At the HSE06 hybrid DFT level, a C vacancy neighboring S on the C site in 4H-SiC (P63mc, hexagonal) (4H polytype, charge +1, spin 1/2, on the hexagonal site of C and the quasi-cubic site of C, about Cs symmetry, nucleus: Si with 3 C at 1.88 to 1.91 Å, with the most spin, mean of 2 alike) (remark: the isotropic part lacks core polarization) shows a smallest-magnitude principal value of the ²⁹Si hyperfine tensor of -192 MHz, a ²⁹Si principal hyperfine coupling constant (intermediate in magnitude) of -195 MHz and a silicon-29 hyperfine interaction along the principal axis of strongest coupling of -281 MHz.